WC gives ordered Rb0.5K0.5LiS in P4mm a formation energy from the elements of -1.25 eV atom⁻¹.
r2SCAN gives Zr4CN3 in P2/m a formation energy from the elements of -1.65 eV atom⁻¹.
HSE06 gives La3AlC in Pm-3m a formation energy from the elements of -0.27 eV atom⁻¹.
rVV10 predicts that SrPbCd2O2S2 in P3m1 has a formation energy from the elements of -1.40 eV atom⁻¹.
PET-MAD-S 1.6 (machine-learned potential) predicts that Na2CaZnF6 in Fm-3m has a formation energy from the elements of -3.11 eV atom⁻¹.
AM05 gives ZrNbTi2Si4 in Pm a formation energy from the elements of -0.86 eV atom⁻¹.
r2SCAN gives LaCoAl6 in P4/mmm a formation energy from the elements of -0.39 eV atom⁻¹.
r2SCAN gives CuGaC4N4 in P-43m a formation energy from the elements of 0.27 eV atom⁻¹.